Simulation summary

r2SCAN gives substitutional nitrogen on the sulfur site neighboring substitutional carbon on the sulfur site in molybdenite (MoS$_{2}$) (P6$_{3}$/mmc) (2H polytype, at the measured lattice, charge -1, C3v symmetry, local vibrational mode: the 4th highest of 4, mostly of atoms other than the defect's N and C, in a phonon gap) a largest single-atom fractional contribution to the mode kinetic energy among the 3 Mo neighbors 2.02 Å away from the C of the defect of 0.21, a kinetic energy fraction of the mode localized on the 2nd largest contributor of the 3 Mo neighbors at 2.02 Å from the defect C of 0.20, a mode KE fraction on one Mo at 2.02 Å from defect C (3rd highest of 3 values) of 0.17 and a KE(defect C)/KE(mode) of 0.03.
r2SCAN gives substitutional lithium on the indium site in bixbyite In$_{2}$O$_{3}$ (charge 0, C2 symmetry, local vibrational mode: the 2nd highest of 3, in a phonon gap) (remark: less sure, as it changed much in a smaller cell) a KE(defect O)/KE(mode) of 0.15, a mode kinetic energy fraction on O at 1.51 Å from the defect's O of 0.13, a mode KE fraction on one nearby O of 0.08, a KE(O)/KE(mode) for O at 2.23 Å from defect Li (higher ratio of 2 such atoms) of 0.02 and a KE(O)/KE(mode) for O at 2.23 Å from defect Li (lower ratio of 2 such atoms) of 0.02.
r2SCAN gives Be on In's site next to S on P's site in zinc-blende InP (F-43m) (charge 0, C3v symmetry, local vibrational mode: the 2nd highest of 6) (remark: may lie within the host's longitudinal optical band) a KE(defect Be)/KE(mode) of 0.33, a largest single-atom fractional contribution to the mode kinetic energy among the 3 P neighbors 2.25 Å away from the Be of the defect of 0.16, a kinetic energy fraction of the mode localized on the 2nd largest contributor of the 3 P neighbors at 2.25 Å from the defect Be of 0.16, a mode KE fraction on one P at 2.25 Å from defect Be (3rd highest of 3 values) of 0.15, a squared amplitude of the normalised mass-weighted eigenvector on one S atom at a distance of 2.41 Å from the defect Be of 0.02 and an angle between ⟨111⟩ and the displacement of the defect Be atom of 0 °.
r2SCAN gives substitutional nitrogen on the oxygen site neighboring substitutional aluminum on the lanthanum site in A-type La$_{2}$O$_{3}$ (charge -1, at a 4-fold site of O, C1 but nearly Cs symmetry, local vibrational mode: the 4th highest of 4, mainly a stretch of O-Al) (remark: may lie within the host's longitudinal optical band) a KE(defect Al)/KE(mode) of 0.29, a squared amplitude of the normalised mass-weighted eigenvector on one O atom at a distance of 1.84 Å from the defect Al of 0.28, a KE(O)/KE(mode) for O at 1.82 Å from defect Al (higher ratio of 2 such atoms) of 0.06, a KE(O)/KE(mode) for O at 1.82 Å from defect Al (lower ratio of 2 such atoms) of 0.05, a KE(defect N)/KE(mode) of 0.03 and an angle of the mode eigenvector to the crystallographic c axis at the defect's aluminum atom of 10 °.